Calculated properties

Within PBEsol, diffusion of the pair of substitutional S and a vacancy on Si sites along the Σ3 (112)[1-10] symmetric tilt grain boundary in fluorite CoSi2 (remark: not checked against measurements) is found to have a migration energy along [1-10] of 1.45 eV, a migration energy along [11-1] of 2.24 eV, a lowest activation energy for migration along the boundary minus that in the bulk of -0.42 eV and a migration barrier in the easiest direction minus the bulk's, plus the segregation energy of -1.35 eV.
Within r2SCAN, an O atom (bonded to 2 Ga and 1 Zn; 3.51 Å from the defect) at an O vacancy (charge +2; the missing O was bonded to 2 Ga and 1 Zn; nearest metals Zn at 2.2 Å, Ga at 2.7 Å, Ga at 3.3 Å, Ga at 3.5 Å and Zn at 3.5 Å) in gallium zinc oxide (amorphous, 2 Ga per 1 Zn) (remark: such values missed their lab check; a learned potential made the glass) is found to have a ¹⁷O quadrupole coupling C_Q (eQV_zz/h) of 4.86 MHz and a η<sub>Q</sub> of 0.75.